Calculations on Ba3InO in Pm-3m with r²SCAN yield a formation enthalpy of -1.40 eV atom⁻¹. With r²SCAN, we obtain for Al3V3O8 in R3m a formation enthalpy of -2.91 eV atom⁻¹. With r²SCAN, we obtain for NiAu31Tl15GeAs4P28 in Pm a formation enthalpy of -0.17 eV atom⁻¹. With r²SCAN, we obtain for monoclinic LiBO2 a formation enthalpy of -2.55 eV atom⁻¹. Experimentally, LiBO2 (P21/c) has a formation enthalpy of -1032.2 kJ/mol (298.15 K). With r²SCAN, we obtain for Ca4HfC9 in Im-3m a formation enthalpy of -0.29 eV atom⁻¹. Calculations on Bi31MoAs16S32 in Pm with r2SCAN+rVV10 yield a formation enthalpy of -0.28 eV atom⁻¹. With r2SCAN+U, we obtain for Ba8Cu4(AsO4)7(PO4) in Pm a formation enthalpy of -2.22 eV atom⁻¹. Calculations on Rh5AgSn2 in P4/mmm with r²SCAN yield a formation enthalpy of -0.21 eV atom⁻¹. With r²SCAN, we obtain for CrRe2N2 in P63/mmc (non-spin-polarized) a formation enthalpy of -0.20 eV atom⁻¹. Calculations on NiHg3 in Cmme with r²SCAN yield a formation enthalpy of 0.03 eV atom⁻¹. Calculations on VCo3 in Pm-3m with r²SCAN yield a formation enthalpy of -0.04 eV atom⁻¹. With r²SCAN, we obtain for MnNi2Ga4 in R-3m a formation enthalpy of -0.34 eV atom⁻¹.